| formula | case | theory | remark | NQCC C_Q for ¹⁷O [MHz] | electric field gradient asymmetry parameter |
|---|---|---|---|---|---|
| amorphous InGaZnO4 of low density (5.53 g/cm³) | O atom (bonded to 3 In at 2.05 to 2.11 Å), defect-free, quenched sample 3 | DFT-r2SCAN | such values missed their lab check; a learned potential made the glass | 5.06 | 0.17 |